First-principles data

| Crystal | System | Functional | Remark | Harmonic vibrational frequency (intensity-weighted average) [cm⁻¹] |
|---|---|---|---|---|
| α-cristobalite SiO2(101) with 4.9 single silanols per nm² | band of the antisymmetric C-H stretch of CH3 bonded to C (4 modes per cell) at the reacting site after the step O-HfCl3* + iPrOH → O-HfCl2(OiPr)* + HCl (earlier: HfCl4 binds at O-H and loses Cl as HCl), 1.6 nm² cell | rev-vdW-DF2 | such values missed their lab check in r2SCAN+rVV10; the product may have lower forms | 3019 |